| compound | case | functional | remark | IR band intensity per simulation cell (electric field along the surface normal) [km/mol] |
|---|---|---|---|---|
| Q³ α-cristobalite SiO<sub>2</sub>(101) surface (4.9 SiOH nm⁻²) | band of the bend of OH bonded to Ru and Si (one mode per cell) at the reacting site after the step O-H* + RuCp2 → O-Ru(C5H5)* + CpH, 1.6 nm² supercell | rev-vdW-DF2 | not checked against measurements; the product may have lower forms | 0.3 |